At the r²SCAN level, potassium gallium hydride (KGaH4) in Pnma, No. 62 shows an energy separation between the two highest valence bands of 0.00 eV.
At the r2SCAN+rVV10 level, SnK2As2Se6 in P-3, No. 147 shows an energy separation between the two highest valence bands of 0.08 eV.
According to r²SCAN, Ca2Pd3O8 in R-3m has an energy separation between the two highest valence bands of 0.35 eV.
According to r2SCAN+rVV10, C15H16N2O2 in P-1 has an energy separation between the two highest valence bands of 0.06 eV.
At the r²SCAN level, CaPdF4 in I-4m2 shows an energy separation between the two highest valence bands of 0.19 eV.
At the r²SCAN level, TmCsO2 in R-3m, No. 166 shows an energy separation between the two highest valence bands of 0.06 eV.
At the r2SCAN+rVV10 level, Rb6SbO5Cl in F-43m shows an energy separation between the two highest valence bands of 0.00 eV.
At the r²SCAN level, V3Bi2K3O12 in C2/c, No. 15 shows an energy separation between the two highest valence bands of 0.00 eV.
At the r2SCAN+rVV10 level, Rb3Cs2Br3F2 in I4/mmm, No. 139 shows an energy separation between the two highest valence bands of 0.00 eV.
According to r2SCAN+rVV10, C2H6ClN3OS in P21/c has an energy separation between the two highest valence bands of 0.00 eV.
At the r²SCAN level, Al6Cd4PoO12 in I-43m, No. 217 shows an energy separation between the two highest valence bands of 0.00 eV.
According to r2SCAN+rVV10, ZnK2GeS4 in I-4, No. 82 has an energy separation between the two highest valence bands of 0.58 eV.
According to r²SCAN, lithium peroxide (Li2O2) in Cmce, No. 64 has an energy separation between the two highest valence bands of 0.04 eV.
At the r²SCAN level, HfCa6S8 in Fm-3m, No. 225 shows an energy separation between the two highest valence bands of 0.00 eV.
According to r²SCAN, NbCaO4 in P-1, No. 2 has an energy separation between the two highest valence bands of 0.45 eV.
At the r2SCAN+rVV10 level, C24H28N4O14 in P1, No. 1 shows an energy separation between the two highest valence bands of 0.36 eV.
At the r²SCAN level, WInScO6 in P-31c, No. 163 shows an energy separation between the two highest valence bands of 0.00 eV.
According to r²SCAN, AlMgLa3SrO8 in Amm2, No. 38 has an energy separation between the two highest valence bands of 0.00 eV.
At the r²SCAN level, TaPaK2O6 in P4mm, No. 99 shows an energy separation between the two highest valence bands of 0.16 eV.
According to r²SCAN, RaCN2 in R-3m has an energy separation between the two highest valence bands of 0.00 eV.
At the r²SCAN level, PbV2O6 in Pnma shows an energy separation between the two highest valence bands of 0.21 eV.
According to r²SCAN, SrGa2GeO6 in C2/c has an energy separation between the two highest valence bands of 0.11 eV.
According to r2SCAN+rVV10, Y2TlCsSe4 in P-6m2, No. 187 has an energy separation between the two highest valence bands of 0.43 eV.
At the r2SCAN+rVV10 level, Ba2NBr in R-3m, No. 166 shows an energy separation between the two highest valence bands of 0.24 eV.